Computed values

Compound; Symmetry; Case; Theory; Remark; Result
ZnFe5O8; F-43m, no. 216; +1.2% strain applied along the [110] axis; GGA-PBE; doubtful; density of states within about 0.4 eV of the Fermi energy 0.508 states/eV per atom
Ca2F3Cl; R3m, no. 160; -; GGA-PBEsol; -; bulk modulus K 51 GPa